MgCu2SiTeSe3 in Cm, substitutional Al on the Mg site (AlMg), under the most favorable growth conditions for the defect
functional: r2SCAN with HSE06 band edges
E_f(q = +1, EF = E_VBM): -0.04 eV
E_f(q = 0, EF = E_VBM): 1.47 eV
E_f(q = -1, EF = E_VBM): 3.53 eV
E_f(q = -2, EF = E_VBM): 5.51 eV
E_f(q = -3, EF = E_VBM): 7.72 eV

PrNaO2 in I41/amd, O-site vacancy (VO), under the most favorable growth conditions for the defect
functional: r2SCAN with HSE06 band edges
remark: further charges may be stable
E_f(q = +2, EF = E_VBM): -4.38 eV
E_f(q = +1, EF = E_VBM): -2.02 eV
E_f(q = 0, EF = E_VBM): 1.67 eV